According to hybrid DFT (HSE06), Al4BAs3Sb2 [R3m] (remark: doubtful: it includes the strain energy of another functional's geometry) has a formation energy of -0.16 eV per atom.
At the DFT (LDA) level, ordered Ba1.5Sr0.5N2Br [P1] shows a formation energy of -1.67 eV per atom.
According to RPA@r²SCAN, PbAlPt [F-43m] has a formation energy of -0.41 eV per atom.
At the DFT (r2SCAN) level, SrSiAs2 [I-42d] shows a formation energy of -0.75 eV per atom.
According to MS-B86bl, GaIr7 [Fm-3m] (remark: doubtful: it includes the strain energy of another functional's geometry) has a formation energy of -0.07 eV per atom.
According to DFT (LDA), AlPdRh2 [I4/mmm] has a formation energy of -0.44 eV per atom.
At the DFT (r2SCAN) level, ZnSiS3 [R-3] shows a formation energy of -0.66 eV per atom.
At the DFT (PBEsol) level, YKTe2 [P-3m1] shows a formation energy of -1.38 eV per atom.
At the LAK level, BiNbO4 (bismuth niobate) [I41/amd] (remark: doubtful: it includes the strain energy of another functional's geometry) shows a formation energy of -2.32 eV per atom.
According to DFT (r2SCAN), La2Pd2PBiO2 [P4mm] has a formation energy of -1.99 eV per atom.
At the AM05 level, InB3N2Sb2 [P-4m2] (remark: doubtful: it includes the strain energy of another functional's geometry) shows a formation energy of 0.57 eV per atom.
According to optB88-vdW, Al5PtCu4 [P4/mmm] (remark: doubtful: it includes the strain energy of another functional's geometry) has a formation energy of -0.31 eV per atom.
According to SCAN, Sc6N3SO2 [C2/m] (remark: doubtful: it includes the strain energy of another functional's geometry) has a formation energy of -2.52 eV per atom.
At the WC level, KNO2 [Cm] (remark: doubtful: it includes the strain energy of another functional's geometry) shows a formation energy of -0.96 eV per atom. In experiments on it, the formation enthalpy is -370.2 kJ/mol (monoclinic, 298 K).
According to DFT (LDA), Al2Cs2N2S [C2/m] has a formation energy of -1.02 eV per atom.
At the rSCAN level, Nb3N2 [R-3c] shows a formation energy of -1.19 eV per atom.